{"compound": "orthorhombic COP2Se2", "space_group": "P212121, no. 19", "method": "HSE06+D3(BJ)", "calculated smallest valence-to-conduction band gap at the same k-point [eV]": 1.440, "optical transition energy (median) [eV]": 4.354}
{"compound": "LiNbO3-type O3SnZn", "system": "+3.6% [1-100] uniaxial strain", "method": "DFT (r2SCAN)", "calculated smallest valence-to-conduction band gap at the same k-point [eV]": 1.805, "observed": "unstrained O3SnZn (R3c): band gap = 3.4 eV"}
{"compound": "triclinic C2H8ClNOGe", "space_group": "P-1, no. 2", "system": "4.5 GPa", "method": "DFT-LDA", "calculated smallest valence-to-conduction band gap at the same k-point [eV]": 3.939}
{"compound": "BaSrHgSn", "space_group": "F-43m", "method": "sX-LDA", "calculated smallest valence-to-conduction band gap at the same k-point [eV]": 0.569}
{"compound": "trigonal Cd3S6Se2Zn5", "space_group": "P3m1, no. 156", "method": "hybrid DFT (HSE06)", "calculated smallest valence-to-conduction band gap at the same k-point [eV]": 1.839}
{"compound": "trigonal Al5As4GaSb2", "space_group": "P3m1, no. 156", "system": "shear strain of +1.8% between the [0001] and [1-100] directions", "method": "hybrid DFT (HSE06)", "calculated smallest valence-to-conduction band gap at the same k-point [eV]": 0.572, "E(ε) − E(0) [meV per atom]": 0.814, "τ [GPa]": 0.570}
{"compound": "cubic GaLi3N2", "space_group": "Ia-3, no. 206", "system": "under biaxial strain of -2% in the (110) plane", "method": "DD-RSH-CAM+SOC", "calculated smallest valence-to-conduction band gap at the same k-point [eV]": 4.516, "observed": "unstrained GaLi3N2 (Li3AlN2 type, Ia-3): optical gap = 4.15 eV (298 K, optical absorbance and photoacoustic)"}
{"compound": "monoclinic C2H3AgClN", "space_group": "P21/m, no. 11", "system": "4.5 GPa", "method": "DFT-LDA", "calculated smallest valence-to-conduction band gap at the same k-point [eV]": 2.926}